DFT results

Within HSE, PdRb8I6 (Pm-3m) is found to have a calculated direct band gap of 1.71 eV and a calculated band-gap energy (incl. SOC) of 1.23 eV. Ru4HgNa3O12 (R3) was studied in r²SCAN, where its shear modulus equals 32 GPa and its Young's modulus of elasticity equals 85 GPa. Ga2SbAsSe2 (P3m1) was studied in r²SCAN, where its atomic volume equals 28.4 Å^3/atom. Within r2SCAN+rVV10, a (1 1 0)-oriented surface of Sn2PtO6 (P42/mnm) is found to have an E_vac − E_VBM of 6.93 eV. YTlO2 (R-3m) was studied in r²SCAN, where its bulk elastic modulus equals 95 GPa. SnTa36Si17C18 (P-6m2) was studied in GGA-PBEsol, where its mass density equals 12.41 g/cm3, its formation energy ΔE_cp relative to the most competing phases equals 71 meV per atom and its DOS(E_F) equals 0.32 per eV per atom. Cu6Ca2P5 (I4/mmm) was studied in r²SCAN, where its mass density equals 5.26 g/cm3, its formation energy ΔE_cp relative to the most competing phases equals 1 meV per atom, its cohesion energy equals 3.97 eV atom⁻¹ and its DOS(E_F) equals 0.17 per eV per atom. Bi6Au11ReSb12Te6 (P3) was studied in r²SCAN, where its bulk elastic modulus equals 74 GPa. Within HSEsol, ZrTa2O7 (Cm) is found to have an atomic volume of 13.9 Å^3/atom. The neutral point defect V_Pt in Pt8Ho (I4/mmm) was studied in r²SCAN (remark: 4f moments left out), where its total magnetic moment difference (cell with one vacancy minus perfect cell) equals 0.00 Bohr magnetons. Within r²SCAN, NbFeAl (Imma) is found to have an average formation energy E_f for a vacancy set of 2.68 eV. KCu3Ni3ScP8O28 (P1) was studied in r2SCAN+U, where its net magnetic moment μ equals 0.02 μB per atom.